Computed values

At the GGA-PBEsol level, LaInTeSe (R3m) (on the lattice of SmInTeSe) shows a DOS within ~0.2 eV of EF of 0.076 states/eV per atom.

According to r2SCAN-L, Nb3Mo2Ru (Cmmm) has a DOS within ~0.4 eV of EF of 0.584 states/eV per atom.

At the HSE06+D3(BJ) level, C₃₄H₄₂N₆NiS₄ (P-1) (at 1.5 GPa) (remark: doubtful: the cell isn't fully relaxed) shows a theoretical bandgap of 1.25 eV.

According to r2SCAN+D3(BJ), C₂Cl₄N₃P (Cmcm) has a theoretical Eg^dir of 3.985 eV.